HSEsol predicts that RbInSe2 [I4/mcm] has a theoretical lowest direct bandgap of 2.66 eV, a theoretical density of 5.02 g/cm3 and an E_hull (compound itself excluded from the hull) of 17 meV/atom.
DFT-HSE06 gives Rb2LiCoBr6 [P-3m1, No. 164] a theoretical lowest direct bandgap of 2.74 eV.
DFT-r2SCAN gives Ba2SrPb2O7 [Cmc2_1, No. 36] a theoretical lowest direct bandgap of 1.35 eV.
DFT-HSE06 predicts that Rb2GeTeO6 [P-31c, No. 163] has a theoretical lowest direct bandgap of 4.74 eV.